Computed values

We ran r2SCAN on Sn4GaCu3Sr2 (space group P-4m2) and found that its energy of formation is -0.37 eV/atom.

We ran r2SCAN on VTiAs (space group Pnma) and found that its states at the Fermi level is 0.46 per eV per atom.